Computed values

## Mg₂Ga₂S₂Se₃ (P3̄m1), two-dimensional (2D) nanosheet, number of layers: 1
HSE06+D3 results
energy of cleavage: 0.21 J/m²

## Zr₃CuAl₃Si₂ (P31m), indium at the aluminum position (In_Al), 1 out of 9
r²SCAN+SOC results
substitution energy E_sub: 0.98 eV

## Ti4SiCN (Cmc21)
HSE06 results
computed energy band gap: 0.00 eV

## TiTaO₄ (P2/c), (010) facet, 5.6 Å thick layer
r2SCAN results
nearest-neighbor distance averaged over all atoms: 1.892 Å
distance between the top and bottom atomic planes of the slab: 4.339 Å
closest atom–atom distance: 1.865 Å

## NbV₃O₈ (Pm), neutral oxygen-site vacancy (v_O) (site 8 of 8), supercell size: 24 atoms
PBEsol results
average outward displacement of the defect's nearest neighbors: 0.023 Å
largest atomic shift in the host crystal: 0.136 Å

## La₂AuCu₂ (P4/mbm), cadmium at the copper position (Cd_Cu), 1 out of 12
r²SCAN+rVV10 results
electronic DOS in a window of about ±0.4 eV centered on the Fermi energy: 0.774 states/eV per atom

## Ta2W3S10 (Cm)
vdW-DF-C09 results
remark: doubtful: it includes the strain energy of another functional's geometry
enthalpy of formation: -1.15 eV atom⁻¹

## CrPt₄Cu₃ (C2/m), nickel at the copper position (Ni_Cu) (next to 4 Cr and 8 Pt), 1 out of 12
HSE06 results
remark: doubtful: it includes the strain energy of another functional's geometry
substitution energy E_sub: -0.28 eV

## NiAs-type IrSn, Bi incorporated on the Ir sublattice, 8.33% Bi
PBEsol results
electronic DOS in a window of about ±0.4 eV centered on the Fermi energy: 0.521 states/eV per atom

## tetragonal GeO₂, iridium at the germanium position (Ir_Ge), 1 out of 8
optB88-vdW results
remark: doubtful
computed largest eigenvalue gap in the neighborhood of the Fermi level: 0.434 eV
expt.: undoped GeO2 (rutile, P42/mnm): band gap = 4.68 eV

## NaZnSeH (R-3m), Cu substituting for Zn, 1 in 8
r2SCAN results
net μ_spin per cell: 1 μB
largest local magnetic moment (spin contribution): 0.338 μB

## ordered InTe₀.₂₅Se₀.₃₇₅S₀.₃₇₅, nitrogen at the selenium position (N_Se) (site 3 of 3) in a sheet, 1 out of 6
HSEsol results
remark: doubtful
ionisation energy: 5.90 eV

## Zr₃C₂N, (101̄0) slab, approximately 8 Å thick, {211} in cubic notation, with oxygen replacing the outermost carbon
TM results
electron work function: 3.59 eV

## CoPdNi₄B₂ (Pm)
HSE06 results
computed energy band gap: 0.00 eV

## V₃Cr (Immm), (010) facet, 6.2 Å thick layer
PBEsol results
surface energy γ: 2.97 J/m²

## Hg₅O₄Br₂ (Ibam), aluminum at the mercury position (Al_Hg) (site 1 of 3), 1 out of 20
SevenNet-l3i5 (machine-learned potential) results
substitution energy E_sub: -5.54 eV